AsHgP (space group P3m1) | r2SCAN and r2SCAN+rVV10 | max. EO coefficient r_ij: 2.65 pm/V | maximum n³r: 91.9 pm/V | maximum n³r/ε with ε along the applied field: 8.49 pm/V
Al2CTe (space group I-42d) | r2SCAN meta-GGA | max. EO coefficient r_ij: 0.82 pm/V | maximum n³r: 19.9 pm/V | maximum n³r/ε with ε along the applied field: 1.68 pm/V
AuBrF6 (space group P21) | r2SCAN and r2SCAN+rVV10 | max. EO coefficient r_ij: 2.44 pm/V | maximum n³r: 9.07 pm/V | maximum n³r/ε with ε along the applied field: 1.53 pm/V
Ag3F7Si (space group Cm) | r2SCAN meta-GGA | max. EO coefficient r_ij: 4.24 pm/V | maximum n³r: 21.8 pm/V | maximum n³r/ε with ε along the applied field: 1.94 pm/V
Ca2Al2SiO7 (space group P21) | r2SCAN meta-GGA | max. EO coefficient r_ij: 0.52 pm/V | maximum n³r: 2.45 pm/V | maximum n³r/ε with ε along the applied field: 0.25 pm/V
As3InO9 (space group Cc) | r2SCAN meta-GGA | max. EO coefficient r_ij: 1.48 pm/V | maximum n³r: 7.83 pm/V | maximum n³r/ε with ε along the applied field: 1.26 pm/V
ordered CuTe0.5S1.5 (space group Cc) | r2SCAN meta-GGA | max. EO coefficient r_ij: 7.33 pm/V | maximum n³r: 230 pm/V | maximum n³r/ε with ε along the applied field: 17.2 pm/V
Tm(HCO2)3 (space group R3m) | r2SCAN meta-GGA | max. EO coefficient r_ij: 2.72 pm/V | maximum n³r: 14.0 pm/V | maximum n³r/ε with ε along the applied field: 1.83 pm/V
AuGaTi (space group F-43m) | r2SCAN meta-GGA | max. EO coefficient r_ij: 0.44 pm/V | maximum n³r: 46.8 pm/V | maximum n³r/ε with ε along the applied field: 1.80 pm/V | optical index n: 4.725
ordered ZnSe0.5S0.5 (space group P-4m2) | r2SCAN meta-GGA | max. EO coefficient r_ij: 2.41 pm/V | maximum n³r: 34.4 pm/V | maximum n³r/ε with ε along the applied field: 3.81 pm/V
CaAg2TiS4 (space group I-42m) | r2SCAN meta-GGA | max. EO coefficient r_ij: 7.01 pm/V | maximum n³r: 115 pm/V | maximum n³r/ε with ε along the applied field: 11.6 pm/V
AlAsGa2Se3 (space group Cm) | r2SCAN and r2SCAN+rVV10 | max. EO coefficient r_ij: 3.20 pm/V | maximum n³r: 63.4 pm/V | maximum n³r/ε with ε along the applied field: 6.51 pm/V
ordered Zr0.75Ti0.25O2 (space group I-42m) | r2SCAN meta-GGA | max. EO coefficient r_ij: 2.03 pm/V | maximum n³r: 23.7 pm/V | maximum n³r/ε with ε along the applied field: 0.52 pm/V
BaCO3 (space group R3m) | r2SCAN meta-GGA | max. EO coefficient r_ij: 2.97 pm/V | maximum n³r: 15.2 pm/V | maximum n³r/ε with ε along the applied field: 1.83 pm/V
In2SSe2 (space group I41md) | r2SCAN and r2SCAN+rVV10 | max. EO coefficient r_ij: 2.53 pm/V | maximum n³r: 26.5 pm/V | maximum n³r/ε with ε along the applied field: 3.74 pm/V
GaO6SbZn2 (space group R3) | r2SCAN meta-GGA | max. EO coefficient r_ij: 0.97 pm/V | maximum n³r: 8.60 pm/V | maximum n³r/ε with ε along the applied field: 0.56 pm/V